First-principles data

[r2SCAN+D3(BJ)] HfTi2Zn3 (P-3m1): D(E) averaged from about 0.2 eV below to about 0.2 eV above EF = 0.346 states/eV per atom
[DFT-PBEsol] InAu2Sb (Pm), -1.5% uniaxial deformation along [010]: D(E) averaged from about 0.2 eV below to about 0.2 eV above EF = 0.393 states/eV per atom, average electron speed at the Fermi level = 8.986 10⁵ m/s, E(ε) − E(0) = 0.628 meV per atom, uniaxial stress (+ tensile, − compressive) = -0.526 GPa
[DFT-PBEsol] PdAuIn2 (P4/mmm), pressurized to 10 GPa: average volume per atom = 17.1 Å3/atom
[DFT-PBEsol] YAg2Al3 (P6/mmm): heat of formation = -0.37 eV atom⁻¹
[DFT-r2SCAN] SiSn (R-3m), +0.5% uniaxial deformation along [0001]: D(E) averaged from about 0.2 eV below to about 0.2 eV above EF = 0.188 states/eV per atom, average electron speed at the Fermi level = 4.550 10⁵ m/s
[DFT-r2SCAN] MgCu2SiSe4 (I-42m): heat of formation = -0.64 eV atom⁻¹
[HISS] MgPb3O4 (P-43m): average volume per atom = 18.7 Å3/atom
[MACE-MPA-0 (machine-learned potential)] MgLa2Y (P4mm), biaxially strained by +1.6% in the (001) plane, cell otherwise fixed: E(ε) − E(0) = 3.493 meV per atom, mean in-plane normal stress in the tension-positive convention = 1.044 GPa